We ran r2SCAN energies of spin-polarised determinants on 3C-SiC:NV⁻ (side Ge, back Sn, strain ε = (+2%, +0.8%, 0%)) and found that its singlet–triplet gap (ES − ET) is 0.16 eV.